Computed values

We ran MACE-MPA-0 (machine-learned potential) on GaAl4As4P [R3m] and found that its formation energy is -0.47 eV per atom.